Simulation summary

monoclinic InGa2SbAs2 (Cm) / DFT-PBEsol / Debye temperature (elastic): 269.8 K
trigonal BaBeSbH (P3m1) / DFT-PBEsol / Debye temperature (elastic): 322.1 K
MgCdZnO3 (P63mc) / DFT-PBEsol / Debye temperature (elastic): 353.0 K
monoclinic Na2HOBr (P2_1/m) / DFT-PBEsol / Debye temperature (elastic): 264.6 K
rhombohedral Li4CdN2 (R-3m) / DFT-PBEsol / Debye temperature (elastic): 515.5 K
tetragonal Ta2Pd (I4/mcm) / PET-MAD-S 1.6 (machine-learned potential) / Debye temperature (elastic): 221.1 K
orthorhombic RhAl3 (Cmcm) / DFT-PBEsol / Debye temperature (elastic): 457.9 K
AuGaSiSe4 (I-4) / DFT-PBEsol / Debye temperature (elastic): 206.7 K